Crystal, Space group, Case, Theory, Result
K2NaLuF6, Fm-3m, -, DFT (r2SCAN), bulk modulus B 44 GPa
Be₂SnGeAs₄, "I4̄, tetragonal", -, DFT (r2SCAN), tin electric field gradient (Vzz) 0.073 ×10²¹ V/m²; EFG asymmetry parameter η at the Sn site 0.00; germanium electric field gradient (Vzz) 0.86 ×10²¹ V/m²; EFG asymmetry parameter η at the Ge site 0.00; unsigned quadrupole coupling constant (QCC) of Ge 4.08 MHz; highest-frequency Ge NQR line 0.680 MHz
Pr₂Ni₂I, "Cmcm, orthorhombic", -, r²SCAN+rVV10, smallest nickel–nickel separation d_min 2.34 angstrom; dNN(Pr–Ni) 2.87 angstrom; dNN(Pr–I) 3.43 angstrom
Ba₁₁(CN₂)₂N₆, "P4₂/mnm, tetragonal", -, DFT (r2SCAN), enthalpy of formation -0.71 eV/atom
Zn₂In, "P6₃/mmc, hexagonal", -, DFT (r2SCAN), L* value 94; colour parameter a* 1; b* -1; C*ab 1
TlCuPdCl₅, "C2/c, monoclinic", -, r²SCAN+U+rVV10, dNN(Cu–Cl) 2.26 angstrom; dNN(Pd–Cl) 2.37 angstrom; dNN(Tl–Cl) 3.12 angstrom
FrCuO₂, "Cmcm, orthorhombic", -, DFT (r2SCAN), electron band mass 2.20 m₀
SiSeS, Cmmm, -, r²SCAN+rVV10, K/G 1.87; longitudinal elastic wave velocity (vl) 3.25 km s⁻¹; transverse wave speed cT 1.81 km s⁻¹; average sound velocity 2.02 km s⁻¹; θD 206 K; amorphous limit of the lattice thermal conductivity 0.45 W/(m·K)
KHg₂O₂I, "P6₂22, hexagonal", -, DFT (r2SCAN), r2SCAN-calculated gap in the absence of spin-orbit effects 2.18 eV
BaSbS₂F, "P4/nmm, tetragonal", -, DFT (r2SCAN), calculated volume deformation potential of the band gap aV 1.67 eV; calculated hydrostatic deformation potential of the lowest direct gap (dE/d ln V) 1.68 eV
InHf₄N₂S, "P6̄m2, hexagonal", -, DFT (r2SCAN), enthalpy of formation -1.39 eV/atom
Ba₅Al₂Sn₅, "C2/m, monoclinic", -, DFT (r2SCAN), dNN(Al–Sn) 2.69 angstrom; smallest tin–tin separation d_min 3.32 angstrom; dNN(Ba–Al) 3.59 angstrom; dNN(Ba–Sn) 3.60 angstrom
C14H18ClNO3, P-1, -, hybrid DFT (HSE06), calculated bandgap 3.53 eV
La3AlC, Pm-3m, -, DFT (r2SCAN), unscreened intraband plasma energy 2.29 eV; lowest plasmon energy 7.35 eV; −ε′/ε″ (633 nm) 0.21; solar absorptivity of the opaque material 48 %; light transmittance τv of a 10 nm layer 31 %; mean interband ε″ (800–2500 nm) 24
Ca2Au3Sn, Fmmm, 119Sn Mössbauer spectrum, DFT (r2SCAN), Sn Mössbauer isomer shift with respect to CaSnO₃ or SnO₂ 2.01 mm/s; QS(Sn) -1.41 mm/s; tin electric field gradient (Vzz) 17.0 ×10²¹ V/m²; EFG asymmetry parameter η at the Sn site 0.09
C₁₅H₁₈N₂O, "P1̄, triclinic", -, r²SCAN+rVV10, m* of holes at 4° from the normal to (100) 5.4 m₀; effective hole mass along a direction 2 degrees from the crystallographic b axis 14 m₀